DFT results

Crystal  System  Method  Nb–O(ligand) Wiberg bond index  Nb–oxo Wiberg bond index  Minimum Nb–OH Wiberg bond order  Highest WBI among the Nb–OH bonds  Wiberg bond index (WBI) of the Nb–water bond
[NbO(H₃SiO₄)(OH)₃(H₂O)]− in water  distorted octahedral, singlet, ligand bound by 1 O, protonated at O ×3; ligand, in any protonation state: silicate  ωB97M-V/SMD//B3LYP-D4 with no outer waters  0.62  1.76  0.56  0.76  0.13